compound, symmetry, theory, net spin moment [μB/atom]
lead metaantimonate (PbSb2O6), "P-31m, no. 162", r2SCAN+rVV10, 0.00
Zr15MgLi4N20, "Pm, no. 6", r²SCAN, 0.00